First-principles data

| formula | symmetry | method | bulk modulus [GPa] |
|---|---|---|---|
| orthorhombic La5YO6Te3 | No. 44 | r2SCAN+rVV10 | 77 |
| CrTc2C2 | P63/mmc | r²SCAN | 356 |
| orthorhombic BPH4 | No. 31 | r2SCAN+rVV10 | 17 |
| orthorhombic Zr3Os2AuSb3 | No. 44 | GGA-PBEsol | 148 |